{"compound": "(PBr4)(IBr2)", "space_group": "P-421m", "method": "r2SCAN+D4", "density [g/cc]": 3.49, "energy relative to competing phases [meV per atom]": -8}
{"compound": "KAlO2", "space_group": "I-42d", "method": "DFT-r2SCAN", "density [g/cc]": 2.84, "energy relative to competing phases [meV per atom]": -146, "cohesive energy [eV atom⁻¹]": 5.34}
{"compound": "Ca2Ni3Cu", "space_group": "R-3m", "method": "DFT-r2SCAN", "density [g/cc]": 5.74, "energy relative to competing phases [meV per atom]": 5, "cohesive energy [eV atom⁻¹]": 3.78, "DOS at the Fermi level [per eV per atom]": 0.71}
{"compound": "rocksalt TlCl", "space_group": "Fm-3m", "method": "r2SCAN+rVV10", "density [g/cc]": 6.18, "energy relative to competing phases [meV per atom]": 38, "cohesive energy [eV atom⁻¹]": 3.01, "measured": "density = 6.37 g/cm³ (NaCl structure); TlCl (Pm-3m): cohesive energy = 121.7 kcal/mol"}
{"compound": "TlF", "space_group": "P4/nmm", "method": "r2SCAN+rVV10", "density [g/cc]": 9.12, "energy relative to competing phases [meV per atom]": -237, "cohesive energy [eV atom⁻¹]": 3.51, "measured": "TlF (Pbcm): density = 8.23 g/cm³ (277 K), cohesive energy = 582 kJ/mol, or 3.02 eV per atom (heats of formation)"}
{"compound": "Be3ReN4", "space_group": "P-43m", "method": "DFT-r2SCAN", "density [g/cc]": 6.29}
{"compound": "Pb2LuOsO6", "space_group": "P21/c", "method": "DFT-r2SCAN", "density [g/cc]": 10.62, "energy relative to competing phases [meV per atom]": 19, "cohesive energy [eV atom⁻¹]": 5.39}
{"compound": "double perovskite Ca2InOsO6", "method": "DFT-r2SCAN", "density [g/cc]": 6.53, "energy relative to competing phases [meV per atom]": 0, "cohesive energy [eV atom⁻¹]": 5.42}
{"compound": "MnFeNi2Sb2", "space_group": "P-4m2", "method": "DFT-r2SCAN", "density [g/cc]": 7.71, "energy relative to competing phases [meV per atom]": 48, "cohesive energy [eV atom⁻¹]": 3.94, "DOS at the Fermi level [per eV per atom]": 0.45}
{"compound": "BaPO3", "space_group": "P63mc", "method": "DFT-PBE", "density [g/cc]": 4.16, "energy relative to competing phases [meV per atom]": 72, "cohesive energy [eV atom⁻¹]": 5.59}
{"compound": "CsLuZnS3", "space_group": "Cmcm", "method": "DFT-r2SCAN", "density [g/cc]": 4.90, "energy relative to competing phases [meV per atom]": -31, "cohesive energy [eV atom⁻¹]": 4.31}
{"compound": "SrMgAu", "space_group": "Pnma", "method": "DFT-PBE", "density [g/cc]": 6.37, "energy relative to competing phases [meV per atom]": -57, "cohesive energy [eV atom⁻¹]": 2.67, "DOS at the Fermi level [per eV per atom]": 0.60}
{"compound": "Cs2HgI4", "space_group": "P21/m", "method": "DFT-r2SCAN", "density [g/cc]": 4.58, "energy relative to competing phases [meV per atom]": -7, "cohesive energy [eV atom⁻¹]": 2.19}
{"compound": "Tb2TeO6", "space_group": "P-31m", "method": "DFT-r2SCAN", "density [g/cc]": 7.63, "energy relative to competing phases [meV per atom]": 262}
{"compound": "LaSbBr6", "space_group": "P3", "method": "DFT-r2SCAN", "density [g/cc]": 4.44, "energy relative to competing phases [meV per atom]": 32, "cohesive energy [eV atom⁻¹]": 3.27}
{"compound": "LuMnFeO4", "space_group": "P2/m", "method": "DFT-r2SCAN", "density [g/cc]": 6.72, "energy relative to competing phases [meV per atom]": 33, "cohesive energy [eV atom⁻¹]": 5.91}
{"compound": "S8O", "space_group": "Cmc21", "method": "r2SCAN+D4", "density [g/cc]": 2.05, "energy relative to competing phases [meV per atom]": 60, "measured": "S8O (Pca21): density = 2.13 g/cm³"}
{"compound": "emplectite BiCuS2", "method": "r2SCAN+D4", "density [g/cc]": 6.46, "energy relative to competing phases [meV per atom]": -4, "measured": "density = 6.38 g/cm³ (emplectite, 298 K, specific gravity)"}
{"compound": "EuS2O3", "space_group": "C2/m", "method": "r2SCAN+rVV10", "density [g/cc]": 4.41, "energy relative to competing phases [meV per atom]": 138, "cohesive energy [eV atom⁻¹]": 4.74}
{"compound": "In2IBr", "space_group": "Amm2", "method": "r2SCAN+rVV10", "density [g/cc]": 5.38, "energy relative to competing phases [meV per atom]": 14, "cohesive energy [eV atom⁻¹]": 2.67}
{"compound": "Ca4U2O9", "space_group": "P-3c1", "method": "DFT-r2SCAN", "density [g/cc]": 5.79, "energy relative to competing phases [meV per atom]": 35, "cohesive energy [eV atom⁻¹]": 6.43}
{"compound": "MnPS4", "space_group": "C2/m", "method": "r2SCAN+rVV10", "density [g/cc]": 2.87, "energy relative to competing phases [meV per atom]": 18, "cohesive energy [eV atom⁻¹]": 3.76, "DOS at the Fermi level [per eV per atom]": 0.18}
{"compound": "GeVO4", "space_group": "I41md", "method": "r2SCAN+U", "density [g/cc]": 5.43, "energy relative to competing phases [meV per atom]": -9}
{"compound": "CaNiSb", "space_group": "P213", "method": "DFT-PBE", "density [g/cc]": 5.18, "energy relative to competing phases [meV per atom]": 101, "cohesive energy [eV atom⁻¹]": 3.69, "DOS at the Fermi level [per eV per atom]": 0.29}
{"compound": "Lu2IrAl", "space_group": "Fm-3m", "method": "DFT-PBE", "density [g/cc]": 11.64, "energy relative to competing phases [meV per atom]": 142, "cohesive energy [eV atom⁻¹]": 5.40, "DOS at the Fermi level [per eV per atom]": 0.46}
{"compound": "BaZnAsF", "space_group": "P4/nmm", "method": "DFT-r2SCAN", "density [g/cc]": 5.74, "energy relative to competing phases [meV per atom]": -25, "cohesive energy [eV atom⁻¹]": 3.92}
{"compound": "Be2CoCrO4", "space_group": "R-3m", "method": "r2SCAN+U", "density [g/cc]": 4.53}
{"compound": "Rb2CuVS4", "space_group": "F222", "method": "r2SCAN+rVV10", "density [g/cc]": 3.32, "energy relative to competing phases [meV per atom]": 6, "cohesive energy [eV atom⁻¹]": 4.09}
{"compound": "Ag2Be3S4", "space_group": "P-4m2", "method": "DFT-PBE", "density [g/cc]": 4.39, "energy relative to competing phases [meV per atom]": 139, "cohesive energy [eV atom⁻¹]": 3.76}
{"compound": "Th2PuO6", "space_group": "P-3m1", "method": "DFT-r2SCAN", "density [g/cc]": 10.48, "energy relative to competing phases [meV per atom]": 12, "cohesive energy [eV atom⁻¹]": 7.55}
{"compound": "K2PtI4Br2", "space_group": "I4/mmm", "method": "r2SCAN+rVV10", "density [g/cc]": 4.93, "cohesive energy [eV atom⁻¹]": 2.81}
{"compound": "BeGa2Se4", "space_group": "I-4", "method": "rev-vdW-DF2", "density [g/cc]": 4.92, "energy relative to competing phases [meV per atom]": -7}